First-principles data

SiH₃SiH₂–ScSi(010) adsorption system (scandium/silicon surface termination, Miller indices in the c < a < b setting)
functional: rev-vdW-DF2
smallest bond length between Si of the adsorbate and Sc of the surface: 2.83 Å
smallest bond length between H of the adsorbate and Sc of the surface: 2.10 Å
r_max(Si–H), adsorbate-internal bonds: 1.57 Å
d(Si–Si) in the adsorbate: 2.36 Å